DFT-r2SCAN predicts that Fe15GaGe4 (space group P4/mmm) has a magnetic moment per atom of 1.91 μ_B/atom.